First-principles data

crystal	symmetry	functional	frequency of the most intense IR-active phonon [cm^-1]	intensity of the strongest IR band [km/mol]	IR intensity summed over all modes [km/mol]	highest LO frequency of the IR-active modes [cm^-1]
Co2 O7 P2	#2	PBEsol+U	1016	2245	9338	1201
C12H6N2O4Pb	Pmn21	r2SCAN+rVV10 and r2SCAN	1340	2398	7219	3231
O4 Pb1 Zr1	#109	r²SCAN	318	2709	7484	666
Al1 Mn1 O3	#2	r2SCAN+U and HSE06	554	723	4472	834
AgZnCrF6	P-31c	r2SCAN+U and HSE06	506	776	2127	592
Ba2 O10 W3	#12	r2SCAN+U and HSE06	150	2598	19183	900
Ir1 Nb3 O24 P6	#146	r²SCAN	919	14773	53426	1236
B2 S4 Sr1	#14	r²SCAN	585	682	2673	791
Al4 Ba1 O7	#62	r²SCAN	757	970	7353	985
double perovskite Eu2MgIrO6	-	PBEsol+U	439	973	7937	654
Lu1 O3 Sc1	#62	r²SCAN	343	565	5007	711
chalcopyrite MgSiP2	-	r²SCAN	481	908	1927	521